{"formula": "β-Si3N4", "case": "K incorporated on the Si sublattice (K(Si)), q = -3, K relaxed into a vacancy–K_i-like complex, phonon–electron scattering omitted, n_def = 1 × 10^20 cm^-3", "xc": "r²SCAN + T-matrix and Boltzmann transport", "remark": "this method missed its lab check on dopants that give free carriers; the defect's scattering is probably a little low; this method makes the pure crystal's conductivity far too high; rough, as a distortion around the defect is nearly unstable", "mean defect-induced phonon scattering rate at 2 THz [ns⁻¹]": 1.6, "mean defect-induced phonon scattering rate at 3 THz [ns⁻¹]": 130, "mean defect-induced phonon scattering rate at 4 THz [ns⁻¹]": 27, "mean defect-induced phonon scattering rate at 6 THz [ns⁻¹]": 170, "mean defect-induced phonon scattering rate at 8 THz [ns⁻¹]": 240, "mean defect-induced phonon scattering rate at 12 THz [ns⁻¹]": 210}
{"formula": "ZnSe", "case": "As incorporated on the Zn sublattice (As(Zn)), q = +1, defect density 1×10²⁰ cm⁻³, without phonon-carrier scattering", "xc": "HSE06 (partly with r²SCAN force constants) + T-matrix and Boltzmann transport", "remark": "the same calculation in r2SCAN missed its lab check on dopants that give free carriers; the defect's scattering is probably a little low; from a small supercell, whose images affect the defect strongly", "mean defect-induced phonon scattering rate at 0.5 THz [ns⁻¹]": 0.62, "mean defect-induced phonon scattering rate at 1 THz [ns⁻¹]": 26, "mean defect-induced phonon scattering rate at 1.5 THz [ns⁻¹]": 130, "mean defect-induced phonon scattering rate at 2 THz [ns⁻¹]": 52, "mean defect-induced phonon scattering rate at 3 THz [ns⁻¹]": 26}
{"formula": "GaInZnO4", "sg": "R3m", "case": "Y incorporated on the In sublattice (Y(In)), ordered approximant, 1×10²⁶ neutral defects/m³", "xc": "HSE06 (partly with r²SCAN force constants) + T-matrix and Boltzmann transport", "remark": "the same calculation in r2SCAN missed its lab check; the real, disordered material conducts heat much less well", "mean defect-induced phonon scattering rate at 1.5 THz [ns⁻¹]": 0.19}
{"formula": "4H-SiC", "case": "Ca incorporated on the C sublattice (Ca(C)), 4H structure, Ca displaced from the hexagonal carbon site on relaxation, defect charge +2, 1×10²⁰ defects per cm³, excluding scattering by free carriers", "xc": "PBEsol (partly with r²SCAN force constants) + T-matrix and Boltzmann transport", "remark": "the same calculation in r2SCAN missed its lab check on dopants that give free carriers; the defect's scattering is probably a little low; rough, as its electronic state depends on the k-points", "mean defect-induced phonon scattering rate at 2 THz [ns⁻¹]": 1.3, "mean defect-induced phonon scattering rate at 3 THz [ns⁻¹]": 23, "mean defect-induced phonon scattering rate at 4 THz [ns⁻¹]": 320, "mean defect-induced phonon scattering rate at 6 THz [ns⁻¹]": 170, "mean defect-induced phonon scattering rate at 8 THz [ns⁻¹]": 170, "mean defect-induced phonon scattering rate at 12 THz [ns⁻¹]": 160}
{"formula": "ZnTe (zinc telluride)", "case": "B atom occupying a Zn lattice site, +1 charge state, 1 × 10²⁰ defects per cm³, excluding phonon scattering by free carriers", "xc": "PBEsol (partly with r²SCAN force constants) + T-matrix and Boltzmann transport", "remark": "the same calculation in r2SCAN missed its lab check on dopants that give free carriers; the defect's scattering is probably a little low", "mean defect-induced phonon scattering rate at 0.5 THz [ns⁻¹]": 0.069, "mean defect-induced phonon scattering rate at 1 THz [ns⁻¹]": 2.5, "mean defect-induced phonon scattering rate at 1.5 THz [ns⁻¹]": 25, "mean defect-induced phonon scattering rate at 2 THz [ns⁻¹]": 60}